trigonal Cd2SSe (11-20) surface [P3m1], 8.6-Å-thick slab | GGA-PBE | calculated E_g: 1.68 eV